Compound; Symmetry; Theory; Remark; Direction-averaged hole mass m_h (harmonic mean) [m0]
rhombohedral CdCaF₄; R3̄m; PBE; doubtful; 4.029
orthorhombic Sr₃P₄; Fdd2; WC; -; 1.145